First-principles data

optB86b-vdW gives Hf4CN3 (C2/m, no. 12) a mean density of states in a window of roughly ±0.4 eV centred on EF of 0.263 states/eV per atom. DFT (PBE) predicts that Ta3AsP2 (Imm2, no. 44) has a mean density of states in a window of roughly ±0.4 eV centred on EF of 0.190 states/eV per atom. r2SCAN meta-GGA predicts that NiCoGeSi (Pmm2, no. 25) has a mean density of states in a window of roughly ±0.4 eV centred on EF of 0.507 states/eV per atom. r2SCAN meta-GGA predicts that Sn2NiCoCu4 (Amm2, no. 38) (periodic 1/1 multilayer) has a mean density of states in a window of roughly ±0.4 eV centred on EF of 0.551 states/eV per atom. WC gives Ni2PtPdFe4 (P4/mmm, no. 123) (periodic 1/1 multilayer) a mean density of states in a window of roughly ±0.4 eV centred on EF of 0.804 states/eV per atom, a spin polarisation near the Fermi level of -27.60 % and a largest atomic spin magnetic moment of 2.761 Bohr magnetons. RPBE predicts that TiHfCN (P-6m2, no. 187) (periodic 2/2 multilayer) has a mean density of states in a window of roughly ±0.4 eV centred on EF of 0.257 states/eV per atom. r2SCAN meta-GGA predicts that Ni2FeMn (I4/mmm, no. 139) has a mean density of states in a window of roughly ±0.4 eV centred on EF of 0.616 states/eV per atom, a spin polarisation near the Fermi level of -54.58 % and a largest atomic spin magnetic moment of 3.663 Bohr magnetons. DFT (PBEsol) gives SrTl2 (P63/mmc) a mean density of states in a window of roughly ±0.4 eV centred on EF of 0.292 states/eV per atom. DFT-LDA predicts that ReTiS2Te2 (P3m1, no. 156) has a mean density of states in a window of roughly ±0.4 eV centred on EF of 0.839 states/eV per atom. DFT (PBE) gives PdNiBaAs2 (P2/m, no. 10) (periodic 2/2 multilayer) a mean density of states in a window of roughly ±0.4 eV centred on EF of 0.676 states/eV per atom. DFT (PBEsol) predicts that WMoGe2Si2 (Amm2, no. 38) (periodic 1/1 multilayer) has a mean density of states in a window of roughly ±0.4 eV centred on EF of 0.178 states/eV per atom. DFT (PBEsol) predicts that HfSSe (P63mc) has a mean density of states in a window of roughly ±0.4 eV centred on EF of 0.219 states/eV per atom. MS2 gives WRe3 (P-6m2) a mean density of states in a window of roughly ±0.4 eV centred on EF of 0.950 states/eV per atom. DFT (PBE) gives RuCr2NbC2 (P4mm, no. 99) a mean density of states in a window of roughly ±0.4 eV centred on EF of 0.720 states/eV per atom, a spin polarisation near the Fermi level of -12.78 % and a largest atomic spin magnetic moment of 0.419 Bohr magnetons. PW91 predicts that Sb (P6/mmm) has a mean density of states in a window of roughly ±0.4 eV centred on EF of 0.561 states/eV per atom. GFN1-xTB (tight binding) gives NbWSe2S2 (P-6m2) (4 + 4 superlattice) a mean density of states in a window of roughly ±0.4 eV centred on EF of 0.530 states/eV per atom.